Simulation summary

Sb2Se3, two-dimensional (2D) nanosheet; r²SCAN; VBM depth below vacuum: 5.25 eV